Simulation summary

| crystal | system | theory | remark | quadrupole coupling C_Q of ⁷¹Ga [MHz] |
|---|---|---|---|---|
| amorphous InGaZnO4 of low density (5.53 g/cm³) | Ga atom (bonded to 4 O at 1.81 to 1.86 Å), defect-free, quenched sample 6 | LAK on r²SCAN geometries | such values missed their lab check; a learned potential made the glass | 7.4 |